GGA-PBEsol predicts that HfTaWMo (Pmmm) has a density of states N(E) averaged over approximately EF ± 0.2 eV of 1.181 states/eV per atom, a mean Fermi speed of 5.233 10⁵ m/s, a shear modulus (VRH average) of 58.10 GPa, a polycrystalline Young's modulus (Hill) of 159.8 GPa, a polarization-averaged intraband plasma energy of 8.245 eV and a direction-averaged ρλ of 4.782 10⁻¹⁶ Ω m².
LDA predicts that NbSi (Cmcm) has a density of states N(E) averaged over approximately EF ± 0.2 eV of 0.563 states/eV per atom and a mean Fermi speed of 4.994 10⁵ m/s.
SOGGA11 predicts that Fe₆ZnSi (P4/mmm) (on the lattice of Fe6SnSi) has a density of states N(E) averaged over approximately EF ± 0.2 eV of 1.026 states/eV per atom, a spin polarization near EF of -48.02 % and a maximum atom-resolved spin moment of 2.496 μB.
r²SCAN predicts that MgYNiCu (F4̄3m) (on the lattice of MgScNiCu) has a density of states N(E) averaged over approximately EF ± 0.2 eV of 0.567 states/eV per atom, a mean Fermi speed of 5.970 10⁵ m/s, a maximum atom-resolved spin moment of 0.000 μB, a polarization-averaged intraband plasma energy of 5.869 eV and a direction-averaged ρλ of 9.005 10⁻¹⁶ Ω m².